At the PBEsol level, a neutral Pt vacancy (next to 2 Fe, 6 Ni and 4 Pt) in FePt6Ni5 in Cmmm (36-atom cell, from the pure elements) shows a defect formation energy of 1.90 eV.